Calculated properties

| compound | symmetry | case | method | remark | result |
|---|---|---|---|---|---|
| Ni2Ga2Ge | P-3m1 | - | r²SCAN | - | formation energy from the elements -0.30 eV per atom |
| Nd₂CuGa₃ | P6/mmm, hexagonal | - | r²SCAN | 4f levels left out | calculated electronic band gap 0.00 eV |
| YRh₂P₂ | I4/mmm, tetragonal | - | r²SCAN | - | magnetic moment 0.00 μ_B/atom |
| Ba₂MgTeS₂ | Pnma, orthorhombic | - | r²SCAN+rVV10 | - | magnetic moment 0.00 μ_B/atom |
| RbZn₃GaS₅ | P222₁, orthorhombic | - | r²SCAN | - | magnetic moment 0.00 μ_B/atom |
| Ba₃Nb₉O₁₄Br | P4mm, tetragonal | - | r²SCAN | - | magnetic moment 0.00 μ_B/atom |
| K₂SrO₂ | Pbcn, orthorhombic | - | HSE06 | - | calculated direct gap Eg^dir 3.25 eV |
| SnIrCl₅ (10-1) | P2₁, monoclinic | - | r²SCAN | - | valence band maximum below the vacuum level 6.81 eV |
| monoclinic MnSb2S4 | C2/m | - | r²SCAN+rVV10 | - | magnetic moment 0.00 μ_B/atom |
| HfNb₃S₆ | P6₃22, hexagonal | - | r²SCAN | - | maximum local magnetic moment 0.27 μ_B; spontaneous magnetization 0.06 T; magnitude of the spin polarisation P at the Fermi energy 71 % |
| Th₂Au₂In | P4/mbm, tetragonal | - | r²SCAN | - | magnetic moment 0.00 μ_B/atom |
| W3Pt2C2 | P63/mmc | rich: C | r²SCAN | - | surface energy γ of the lowest-energy face in its most stable termination at the carbon-rich limit 1.87 J/m2; electron work function for the energetically most favorable surface orientation and termination in the carbon-rich limit 4.98 eV |
| Cs₂Pb₂O₃ | P-1, triclinic | - | HSE06 | - | formation energy from the elements -1.16 eV per atom |
| Hf₁₄Os₂₀Ga₁₁ | I4/m, tetragonal | - | r²SCAN | - | ρ 16.38 g cm⁻³; formation energy ΔEcp relative to the most competing phases 6 meV atom⁻¹; atomisation energy per atom 6.85 eV per atom; DOS(EF) 0.09 per eV per atom |
| Ca2CoTaO6 | P21/c | (111) surface, no spin | r²SCAN | - | surface energy σ 1.67 J/m2 |
| Nd₆U₁₂Pt₂₃ | P-3, trigonal | - | r²SCAN | - | volume per atom 21.9 Å^3/atom |
| Ti6Ta3Sn4C6 | R-3m | - | r²SCAN | - | ρ 8.54 g cm⁻³; formation energy ΔEcp relative to the most competing phases 8 meV atom⁻¹; atomisation energy per atom 6.58 eV per atom; DOS(EF) 0.35 per eV per atom |
| HfTa₂C₃ | P-3m1, trigonal | - | r²SCAN | - | magnetic moment 0.00 μ_B/atom |
| Bi₇As₉O₂₄ | P1, triclinic | - | HSE06 | - | calculated band-gap energy (incl. SOC) 3.35 eV |
| YSi₃ | P-6m2, hexagonal | - | r²SCAN+rVV10 | - | formation energy from the elements -0.36 eV per atom |
| PrNiGa | Pnma, orthorhombic | - | r²SCAN | 4f moments left out | magnetic moment 0.00 μ_B/atom |
| ordered BaSrMg₀.₅Cd₀.₅MoO₆ (0001) | R-3, rhombohedral | - | r²SCAN+rVV10 | - | surface energy σ 1.30 J/m2 |
| Y₂TeO₆ (11-21) | P321, trigonal | - | r²SCAN | - | surface energy σ 1.22 J/m2 |
| MnPt4Ga2 | Ibam | - | r²SCAN | - | volume per atom 15.2 Å^3/atom |